[PET-OMat-S (machine-learned potential)] tetragonal Ru4VGe3 (space group No. 139): stiffness matrix element C44 = 59.39 GPa, νH = 0.346, polycrystalline longitudinal elastic wave velocity vl = 5.547 km/s, aggregate shear-wave velocity VS = 2.692 km/s, θD from the mean sound velocity = 374.8 K
[HSE06] Sr3Al2Si2 (space group Immm): theoretical electronic band gap = 0.00 eV
[PBEsol] tetragonal Ga10PdSr2 (space group No. 139), K dopant on a Sr site, sublattice concentration 1/4 (remark: doubtful: it relaxed to a cell whose proportions differ from the given one's by over 8%): average DOS within approximately ±0.4 eV of the Fermi level = 0.294 states/eV per atom
[PBEsol] tetragonal Au4MnY (space group No. 123): magnetic moment = 0.66 μ_B/atom
[r2SCAN+D3(BJ)-ATM] Ta2V3W (space group R-3m), neutral O interstitial, 24-atom cell (remark: doubtful: the average over energy may be far from the value at the Fermi level itself, and can even change the other way): average DOS within approximately ±0.4 eV of the Fermi level = 0.567 states/eV per atom
[PBEsol] In3Sb2 (space group P-3m1), (10-10) surface, 12.7 Å film: work function = 4.32 eV
[HSE06] Mg4CdZnSe6 (space group P2/m), neutral Cd vacancy, 48-atom cell, from the pure elements (remark: doubtful: it includes the strain energy of another functional's geometry): defect formation enthalpy ΔHf = 3.48 eV
[MS-B86bl] trigonal AuPdSb2 (space group No. 164), (10-10) surface plane, d_slab = 3.7 Å: work function = 4.81 eV
[PBEsol] hexagonal La5Sb3Br (space group No. 193), neutral Sb antisite on the Br site, supercell size: 36 atoms, reference: pure elements: defect formation enthalpy ΔHf = 1.74 eV
[r2SCAN+D3(BJ)-ATM+SOC] tetragonal In5ZnRh2 (space group No. 84): average DOS within approximately ±0.4 eV of the Fermi level = 0.312 states/eV per atom
[HSE06] trigonal Zn2MgSrGe2 (space group No. 164): average DOS within approximately ±0.2 eV of the Fermi level = 0.099 states/eV per atom
[HSE06] Ga3Al3PSb5 (space group Pmm2), neutral Al-on-Ga antisite (site 2 of 3), 24-atom cell, from the pure elements (remark: doubtful: it includes the strain energy of another functional's geometry): defect formation enthalpy ΔHf = -0.25 eV